Simulation summary

Compound  Method  Remark  Bond dissociation energy (BDE) at 0 K [eV]
gas-phase dissociation MoO2Me → Mo(O)Me + O  B2GP-PLYP-D3(BJ)//ωB97X-D3(BJ)  not checked against measurements  6.79
Cl atom loss from gaseous AlCl₂(OCH₂CF₃) to form AlCl(OCH₂CF₃)  ωB97M-V//ωB97X-D3(BJ)  not checked against measurements  5.21
gas-phase dedimerization of (GaBr₃)2 to 2 GaBr₃  r²SCAN-D4//ωB97X-D3(BJ)  not checked against measurements  0.92
H atom loss from gaseous GeH₃Cl to form GeH₂Cl  r²SCAN-D4//ωB97X-D3(BJ)  not checked against measurements  3.38
the gas-phase dissociation HfOBr2 → HfOBr + Br  PBE0-D3(BJ)//ωB97X-D3(BJ)  not checked against measurements  4.27
gas-phase dissociation HfH(NMe2)3 → HfH(NMe2)2 + NMe2  B2GP-PLYP-D3(BJ)//ωB97X-D3(BJ)  not checked against measurements  4.39
gas-phase dissociation InMe(PH3) → In(PH3) + CH3  B2GP-PLYP-D3(BJ)//ωB97X-D3(BJ)  not checked against measurements  2.21
I atom loss from gaseous AsOI to form AsO  ωB97M-V//ωB97X-D3(BJ)  not checked against measurements  2.05
H atom loss from gaseous TaHCl₄ to form TaCl₄  B2GP-PLYP-D3(BJ)//ωB97X-D3(BJ)  not checked against measurements  2.45
H atom loss from gaseous Nb(O)H₃ to form Nb(O)H₂  PBE0-D3(BJ)//ωB97X-D3(BJ)  not checked against measurements  2.79
Cl atom loss from gaseous NbFCl₂ to form NbFCl  B2GP-PLYP-D3(BJ)//ωB97X-D3(BJ)  not checked against measurements  4.40
gas-phase dissociation HfCl3(OMe) → HfCl2(OMe) + Cl  PBE0-D3(BJ)//ωB97X-D3(BJ)  not checked against measurements  5.24